Simulation summary

According to r²SCAN, zirconium dioxide (P42/nmc) (tetragonal polymorph, stretched along [100] under uniaxial stress) has a stiffness of the softest long-wavelength acoustic mode at a tensile strain of 1% of 16.4 GPa. According to LAK on r²SCAN geometries, an O atom (bonded to 2 Ga and 1 Zn; to 3 Ga without the defect; 1.63 Å from the defect) at an O vacancy (charge +2; the missing O was bonded to 2 Ga and 1 Zn; nearest metals Ga at 2.0 Å, Ga at 2.1 Å, Zn at 2.1 Å, Ga at 2.2 Å and Ga at 3.2 Å) in amorphous Ga-Zn oxide (Ga:Zn = 1:1) (remark: such values missed their lab check; a learned potential made the glass; includes a lasting rearrangement of the glass) has a C_Q(¹⁷O) of -3.81 MHz. According to r²SCAN, an O-on-N substitution next to a N vacancy in beta-silicon nitride (3-fold Si-coordinated N site (mean distance 1.73 Å) and 3-fold Si-coordinated N site (mean distance 1.74 Å), total magnetic moment 1 μB for q = +1 and 0 μB for q = 0) (remark: one charge is never the lowest (negative U); such barriers missed their lab check, and real ones can be far lower) has a classical barrier to electron trapping by the defect in charge state +1, from configuration-coordinate curves of 1.80 eV, a Marcus activation energy for electron capture by the defect in charge state +1 of 1.96 eV and a Marcus barrier for valence-band hole capture by the 0 charge state of 0.01 eV. At the DD-RSH-CAM level, a Pt-on-Al substitution in zinc blende aluminium phosphide (F-43m) shows a PL FWHM (300 K, hole capture, initial charge -1) of 0.28 eV. According to r²SCAN+rVV10, the band of the Ge-Si stretch of Si bonded to three Cl and Ge (mixed with the symmetric Si-Cl stretch of Cl bonded to Si; skeletal bend at Si bonded to three Cl and Ge; one mode per cell) at the reacting site after the step SiCl2(g) + Cl* → SiCl3* (at a surface Ge atom next to Si) on Cl-covered Si(001)-2×1 (2.4 nm² cell) (remark: not checked against measurements; the product may have lower forms) has an absolute IR intensity A per cell (E-field perpendicular to the surface) of 0.5 km/mol. According to transition-state theory on rev-vdW-DF2//r²SCAN+rVV10, the ligand transfer F* + HBr → Br* + HF, which hands Br to a top Ga atom (originally bonded to 5 F) on GaF3(01-12) at its fivefold site (2.01 nm² cell) (remark: r2SCAN+rVV10 missed its lab check on barriers; a higher saddle may lie on the way; a lower path may exist; the products lie above the transition state; the saddle covers only a later part of the step) has a log10 of the reaction rate per free site (s⁻¹) from the gas at 1 Torr and 150 °C of 4.3, a log10 of the reaction rate per free site (s⁻¹) from the gas at 1 Torr and 250 °C of 3.9, a log10 of the reaction rate per free site (s⁻¹) from the gas at 1 Torr and 350 °C of 3.7, a log10 of the rate constant of crossing the barrier in s⁻¹ from the start of the path, 150 °C of 4.0, a log10 of the rate constant of crossing the barrier in s⁻¹ from the start of the path, 250 °C of 5.8 and a log10 of the rate constant of crossing the barrier in s⁻¹ from the start of the path, 350 °C of 7.1. At the ωB97X-D3(BJ) level, gaseous Co(OAc)3⁺ (doublet, cation of: tris(acetato)cobalt) shows a net Hirshfeld charge on the Co atom of 0.50 e, a Hirshfeld charge on each acetato ligand of 0.17 e, a Hirshfeld N_α − N_β for the Co atom of 1.09 and a Hirshfeld spin population on each acetato ligand of -0.03. At the r²SCAN level, a Ga atom (bonded to 4 O; 2.36 Å from the defect) at interstitial H (charge +1; as a hydroxyl; nearest metals Ga at 2.4 Å, Ga at 2.6 Å, Ga at 2.6 Å, In at 2.6 Å and In at 2.9 Å) in amorphous In-Ga-Zn oxide (In:Ga:Zn = 3:2:1) (remark: not checked against measurements; a learned potential made the glass; without the cell's charged background, about 0.2 eV higher per unit of positive charge; with the core hole its sign may differ) shows an initial-state Ga 1s core-level shift (CLS) from the mean Ga binding energy in the defect-free film of 0.30 eV and an initial-state gallium 1s core-electron binding energy minus that of the same atom without the defect of 0.09 eV. According to LAK on r²SCAN geometries, an O atom (bonded to 3 In and 1 Ga; 3.21 Å from the defect) at an O vacancy holding one H (charge +1; as H on metal; the missing O was bonded to 1 In and 2 Zn; nearest metals Zn at 1.9 Å, Zn at 2.0 Å, In at 2.1 Å, In at 3.3 Å and Ga at 3.4 Å) in amorphous In-Ga-Zn oxide (In:Ga:Zn = 3:1:2) (remark: such values missed their lab check; a learned potential made the glass) has a C_Q(¹⁷O) of 2.45 MHz. According to r²SCAN+rVV10//rev-vdW-DF2, the reaction Co(acac)3(g) + 2 SiH4(g) → CoSi2(s) + 3 CH3CCH(g) + 6 CO(g) + 17/2 H2(g) (acac: acetylacetonate) (remark: this method missed its lab check, putting depositions too far uphill) has an electronic energy change of the reaction, ΔE of 15.04 eV, a ΔG_rxn (200 °C, each gas at 1 bar) of 3.17 eV, a ΔG_rxn (300 °C, each gas at 1 bar) of 1.07 eV and a ΔG_rxn (400 °C, each gas at 1 bar) of -1.04 eV. According to PBE0-D3(BJ)//ωB97X-D3(BJ), the gas-phase ion-pair formation e⁻ + As(OH)(OiPr)2 → As(OiPr)2⁺ + OH⁻ + e⁻ (remark: not checked against measurements) has a 0 K thermochemical threshold energy of 8.79 eV. According to LC-ωPBE-D3(BJ)/SMD//B3LYP-D4 with no outer waters, the aqueous conversion of [Ru(C2H8N2)3]³⁺ (octahedral, doublet, ligand bound by 6 amine N) to [Ru(C2H8N2)2(C2H9N2)(OH)]³⁺ (octahedral, doublet, ligand bound by 5 amine N, protonated at amine N) (balanced by liquid water; ligand, in any protonation state: ethylenediamine) (remark: not checked against measurements) has a ΔG° at 25 °C of 36.2 kJ/mol. At the LAK on r²SCAN geometries level, a Zn atom (bonded to 4 O at 1.93 to 2.02 Å) in amorphous In-Ga-Zn oxide (In:Ga:Zn = 5:1:6) (defect-free, quenched sample 6) (remark: such values missed their lab check; a learned potential made the glass) shows a ⁶⁷Zn quadrupolar coupling constant C_Q of 18.8 MHz. According to r²SCAN, a N-on-O substitution in hafnia (Pca21) (3-fold Hf-coordinated O site, mean distance 2.10 Å, total magnetic moment 0 μB for q = +1 and 1 μB for q = 0) (remark: a lower electronic state was found; one vibration describes it poorly; such values missed their lab check) has a Huang–Rhys factor in charge state +1, starting from the geometry of charge state 0 of 27, an energy of the effective phonon mode at charge +1, 1D configuration coordinate for the +1/0 transition of 50 meV, a Huang–Rhys factor in charge state 0, starting from the geometry of charge state +1 of 110 and an energy of the effective phonon mode at charge 0, 1D configuration coordinate for the +1/0 transition of 36 meV. According to B3LYP-D4/C-PCM, Int-1 of aqueous Ti–O bond breaking in the TiO2 model cluster Ti(OH)F2–OTi(OH)3 by HF plus H3O⁺ (3 further explicit waters, etchant at 1 mol/L, its parts already together, a path on which the metal first binds the new group; at this point: with the bond whole and a new group other than water on the metal) has a Ti–O_LG distance (LG: leaving group) of 1.871 Å. According to r²SCAN on HSE06 geometries, a Zr-on-Al substitution next to a H interstitial in sapphire (aluminum oxide) (charge -1, spin 1/2, about C1 symmetry, nucleus: Zr with 1 H at 1.77 Å and 6 O at 2.07 to 2.22 Å, part of the defect and with the most spin) (remark: not checked against measurements) has a quadrupole interaction constant eQV_zz/h for zirconium-91 of -47.0 MHz. At the collision-limit rate theory on r²SCAN-D4//ωB97X-D3(BJ) level, the gas-phase ligand exchange NbH3F2 + BH3 → NbH4F + BH2F (remark: not checked against measurements; no saddle was found, and the real rate may be far lower; one step's saddle wasn't found in DFT; the pair may be trapped as a complex) shows an upper bound on log10 k_HPL at 100 °C (k in cm³/molecule/s) of -20.4, an upper bound on log10 k_HPL at 200 °C (k in cm³/molecule/s) of -17.7, an upper bound on log10 k_HPL at 300 °C (k in cm³/molecule/s) of -16.0 and an upper bound on log10 k_HPL at 400 °C (k in cm³/molecule/s) of -14.8. At the r²SCAN+rVV10 level, the band of the rock of CH3 bonded to N (the highest in wavenumber of 3 such; one mode per cell) at the reacting site after the step SiMe3(NMe2) → SiMe3* + NMe2* on bare MgO(100) (1.4 nm² cell) (remark: such values missed their lab check in r2SCAN+rVV10; the product may have lower forms) shows a harmonic vibrational frequency of 1226 cm-1 and a harmonic band position after H → D exchange of 1060 cm-1. According to PBEsol on HSE06 geometries, a P vacancy next to a H interstitial in zinc blende gallium(III) phosphide (F-43m) (charge -1, spin 1/2, about Cs symmetry, nucleus: P with 4 Ga at 2.35 to 2.39 Å, 2.39 Å from the atom with the most spin, mean of 2 alike) (remark: the isotropic part lacks core polarization; in a test radical the isotropic part was over 25% off the all-electron value) has an A_iso(³¹P) of 95.9 MHz and an axial hyperfine parameter b of phosphorus-31 (with A∥ = a + 2b) of 14.1 MHz. At the harmonic transition-state theory on rev-vdW-DF2 level, the reaction I2* → 2 I* on Al/Rh-terminated RhAl(110) (remark: this method missed its lab check on barriers; no saddle, as the path falls straight to the products; a reactant or product has no intact minimum) shows a log10 of the site-normalized backward rate constant in s⁻¹ at unit coverages, 300 °C of -9.3. According to r²SCAN+rVV10, a 2-atom Sn cluster on TiN(111), with a full layer of O in the places of the next N (lowest form found, unreacted with the surface) (remark: this method missed its lab check; an idealized termination) has an energy per atom to break the cluster up completely into isolated adatoms on the surface of -0.38 eV, an energy to remove one atom from the cluster as an isolated adatom of -0.76 eV and a cohesive energy per atom of the adsorbed cluster, including its bonding to the surface, vs. free atoms (positive = bound) of 2.60 eV. At the harmonic transition-state theory on r²SCAN+rVV10//rev-vdW-DF2 level, the reaction Ru(tmm)(CO)2* → Ru(tmm)(CO)* + CO* on Al/Ru-terminated RuAl(110) (tmm: trimethylenemethane) (remark: the same calculation in rev-vdW-DF2 missed its lab check on barriers; the slab's lower magnetic state isn't used) shows a log₁₀ of the forward rate constant k_f (s⁻¹) at 200 °C of 9.9, a log₁₀ of the forward rate constant k_f (s⁻¹) at 300 °C of 10.5, a log₁₀ of the forward rate constant k_f (s⁻¹) at 400 °C of 10.9 and a log10 of the site-normalized backward rate constant in s⁻¹ at unit coverages, 300 °C of 8.4. According to RPBE on r²SCAN geometries, the phosphorus recoil atom in indium(III) phosphide (F-43m) (single 17.2 eV recoil event, 4 In nearest neighbours, 144-atom supercell at 0 K, initial velocity ~3° from [-1-1-1] and 3° from the vector to one of those neighbours, aimed to miss the In atom 2.5 Å ahead by 0.1 Å) (remark: not checked against measurements; may be off, as a trajectory didn't conserve energy well) has a trajectory maximum of E_pot − E_pot(perfect crystal) of 13.27 eV. At the r²SCAN level, an Al vacancy in the near-interface region of Si3N4 on polar-face Al0.25Ga0.75N (1.4 Å into the Al0.25Ga0.75N from interface 2, the N face, (000-1), of Al0.25Ga0.75N against Si3N4, at a site bonded to 4 N, Fermi level at the VBM of Al0.25Ga0.75N, against fcc Al) (remark: one site in one model; includes a wider rearrangement of the stack; not checked against measurements) shows a formation energy of the defect with charge q = +3 of 5.82 eV, a formation energy of the defect with charge q = +2 of 6.61 eV, a formation energy of the defect with charge q = +1 of 7.19 eV and a formation energy of the defect with charge q = -1 of 9.82 eV.